crystal  system  theory  remark  O 1s core-level binding energy (CLBE, from the surface's pre-adsorption vacuum level, aligned to one measured peak) [eV]  XPS chemical shift of O 1s from the substrate component [eV]
amorphous SiO2 with 4.1 OH groups/nm²  surface O atom (bonded to Si, and to Si of the adsorbate; 0.4 Å below the adsorbate-free surface's top heavy atom) beside the adsorbed product of the step O-H* + SiMe2(NMe2)2 → O-SiMe(NMe2)2* + CH4, adsorbed at an areal density of 0.69/nm²  PBEsol ΔSCF on r2SCAN+rVV10 geometries  its lab check passed, but had no case like this; one small patch, and a learned potential made the glass; the surface is metastable, as it has a lower form; the product may have lower forms  537.74  -0.42